Calculated properties

[rev-vdW-DF2] reaction AlCpI* → Al(Cp)* + I* on Al-terminated γ-TiAl(110): Al-I distance in the transition state (breaking bond) = 3.33 Å, magnitude of the transition state's imaginary frequency (rigid slab) = 19 cm-1, net Bader charge on the adsorbate in the transition state = -0.93 e, zero-point correction to the forward barrier = 0.00 eV
[rev-vdW-DF2] reaction AlCpI2* → AlCpI* + I* on Al-terminated θ-CuAl2(001): Al-I distance in the transition state (breaking bond) = 4.48 Å, magnitude of the transition state's imaginary frequency (rigid slab) = 9 cm-1, net Bader charge on the adsorbate in the transition state = -1.24 e, zero-point correction to the forward barrier = 0.00 eV